{"compound": "magnesium telluride", "system": "film with its surfaces parallel to the (10-10) planes, about 12 Å thick, with S for the outermost Te", "method": "HSE06@PBE", "electron affinity [eV]": 3.09}
{"compound": "Si8C7Ge", "space_group": "Pm", "method": "LDA", "density of states within about 0.4 eV of the Fermi level [states/eV per atom]": 0.071}